First-principles data

- Cu(acac)2 adsorbed on α-cristobalite SiO2(101) with 4.9 single silanols per nm², coverage 0.61 per nm², intact: r2SCAN+rVV10 total Bader charge summed over the adsorbate atoms, net of nuclear charge 0.10 e, vacuum energy level shift on adsorption -0.74 eV, magnitude of the net Hirshfeld spin moment on the adsorbate 0.99 μB
- isolated slab with 8 metal-atom layers built from bulk ferroelectric Pca21 HfO2 in the (110) orientation, c-axis polarization, NH-for-O substitution on both sides of the slab (3 per side, cell area 36 Å²): r2SCAN on r2SCAN+rVV10 geometries (remark: not checked against measurements; sensitive to the arrangement of H) absolute vacuum-level difference between the two surfaces 0.01 eV
- heavily Ga-doped Si3Ge (P-4m2) with 2.08% substitution on the Si sublattice (7.5×10²⁰ cm⁻³), ordered alloy, periodic array of neutral dopants, site beside 2 Si and 2 Ge, at the undoped r2SCAN lattice, site symmetry mm2, no spin-orbit coupling: TASK on r2SCAN geometries (remark: the same calculation in HSE06 missed its lab check; another form is close in energy, and other methods may prefer it) c-axis optical effective mass of the pure host with the Fermi level rigidly shifted to give the same hole density 0.314 m_0, m*_opt ⊥ c (rigid-band model of the undoped host at the same hole density) 0.315 m_0
- Ti(OiPr)4 adsorbed on Si0.5Ge0.5(100)-(2×1), with one H on each dimer atom, coverage 0.41 per nm², intact: ωB97M-V//r2SCAN+rVV10 (remark: not checked against measurements; one random arrangement of the alloy) adsorption energy (negative if bound) -0.93 eV
- amorphous indium gallium zinc oxide with an atomic ratio of In:Ga:Zn = 3:1:1, Zn atom (bonded to 4 O; 2.64 Å from the defect) at an O vacancy (charge 0; the missing O was bonded to 1 In and 2 Ga; nearest metals Ga at 1.6 Å, In at 1.7 Å, Ga at 2.4 Å, Zn at 2.6 Å and In at 3.4 Å): r2SCAN (remark: not checked against measurements; a learned potential made the glass; with the core hole its sign may differ) ΔEB(Zn 1s, initial state) with respect to the pristine-film Zn average 0.01 eV, Zn 1s BE shift (initial state only, same atom, defective minus pristine) 0.16 eV
- adsorbed OH on Si-terminated tetragonal WSi2(112): rev-vdW-DF2 q_Bader(ads) -0.81 e, ΔΦ upon adsorption (1 adsorbate per 1.24 nm²) -0.05 eV, highest harmonic vibrational frequency of the adsorbate 3677 cm^-1
- Cu [#225], substitutional-interstitial Si-N pair (Si on the Cu site), 4.04 Å pair in a 108-site cell, 1 host atom common to both first shells, N–Cu coordination number 6: r2SCAN change in relaxation volume upon pair formation -0.3 Å^3, greatest distance moved by a host atom 0.14 Å, q_Bader(Si) 0.12 e, shortest Si-Cu interatomic distance 2.44 Å, off-centre shift of silicon relative to its lattice site 0.04 Å, q_Bader(N) -1.21 e
- amorphous Si3N4 with 4.3 NH2 and 4.3 NH per nm², B atom (in B2H6; bonded to 4 H) of reacted B2H6 (rearranged), coverage 0.86 per nm²: HSE06 ΔSCF on r2SCAN+rVV10 geometries (remark: not checked against measurements; one small patch, and a learned potential made the glass; the surface is metastable, as it has a lower form; other products may be lower) B 1s core-level shift with respect to B bound to 4 H and another B in gaseous B2H6 -4.47 eV
- gas-phase dissociative ionization e⁻ + SiMe3(nPr) → SiMe2(nPr) + CH3⁺ + 2 e⁻: CCSD(T)//ωB97X-D3(BJ) (remark: not checked against measurements) thermochemical threshold at 0 K 13.76 eV
- Pca2₁ HfO2 with La on 3.12% and Nb on 3.12% of the cation sites, fully relaxed (zero stress), one Hf30LaNbO64 SQS realization, single ferroelectric domain, Voigt axes 1 ∥ long lattice vector and 3 ∥ P counted from fluorite: r2SCAN (remark: not checked against measurements) e33 piezoelectric coefficient -1.39 C/m2, e31 piezoelectric coefficient -2.16 C/m2, e32 piezoelectric coefficient -1.52 C/m2, e15 piezoelectric coefficient -0.33 C/m2, e24 piezoelectric coefficient 0.67 C/m2
- WO((CH3)3CN)* → W((CH3)3CN)* + O* on W(110): harmonic transition-state theory on RPBE//rev-vdW-DF2 (remark: a bond is so stretched that an adsorbate may be little more than its pieces; a ligand is bound by another atom than usual; the saddle has no imaginary mode on a rigid slab; the barrier may be too low, as DFT didn't follow the whole path) log10 kb (s⁻¹ per site, unit coverages) at 300 °C 0.6
- MoO(OH)Cl2/Mo5Si3(110) (Si-terminated): rev-vdW-DF2 (remark: this method missed its lab check; a bond is so stretched that an adsorbate may be little more than its pieces; some starts fell apart, so it may be short-lived) reaction energy to form it from solid molybdenum and gaseous HCl, H2O and H2 -3.85 eV
- intermediate of the gas-phase oxidative addition Ru(chd)(CO)2 + HCl → RuH(chd)Cl(CO)2, singlet, with both the old and the new bonds; chd: 1,3-cyclohexadiene: r2SCAN-D4//ωB97X-D3(BJ) (remark: not checked against measurements) enthalpy at 298 K with respect to the infinitely separated reactants -36.8 kJ/mol
- AuAl2 [#225], CaF2 prototype, tensile axis ∥ [111], all other σij = 0: r2SCAN strain perpendicular to both the pulling direction and [1-10] at 15% axial extension -3.9 %, strain perpendicular to both the pulling direction and [1-10] at 17.5% axial extension -4.5 %, strain perpendicular to both the pulling direction and [1-10] at 20% axial extension -4.9 %, strain perpendicular to both the pulling direction and [1-10] at 22.5% axial extension -5.2 %, strain perpendicular to both the pulling direction and [1-10] at 25% axial extension -5.6 %, strain perpendicular to both the pulling direction and [1-10] at 27.5% axial extension -6.1 %
- bare Ru(0001), reaction [C2H3O2]* + RuCp2 → C5H5* + [C2H3O2]Ru(C5H5)* (RuCp2 = bis(cyclopentadienyl)ruthenium) at a full inhibitor layer of acetic acid (bound by AcOH → C2H3O2* + ½ H2; 7.6 per nm²), 1.57 nm² cell, gas at 10 Pa: transition-state theory on rev-vdW-DF2//r2SCAN+rVV10 (remark: not checked against measurements; from a constrained structure, not a true saddle; the final products' energy is unknown; with estimated vibrations) log10 of the net turnover frequency in s⁻¹ at 150 °C, neglecting competing reactions -70.8, log10 of the net turnover frequency in s⁻¹ at 250 °C, neglecting competing reactions -57.4, log10 of the net turnover frequency in s⁻¹ at 350 °C, neglecting competing reactions -48.2
- isolated slab with 6 metal-atom layers built from bulk ferroelectric Pca21 Hf0.5Zr0.5O2 in the (011) orientation, polarized along c, alternating planes of hafnium and zirconium, F⁻ attached to the positive face and fluorine substituted for oxygen on the negative face, 1 of each per 37 Å²: one-shot HSE06 on r2SCAN+rVV10 orbitals and geometries (remark: not checked against measurements; the k-mesh can miss a band edge) ionisation energy of the positively polarised face 8.83 eV, ionisation potential at the negatively polarised face 6.94 eV, P+ surface electron affinity 3.64 eV, electron affinity (negative polarization face) 1.75 eV, calculated electronic band gap (counting any surface states) 5.2 eV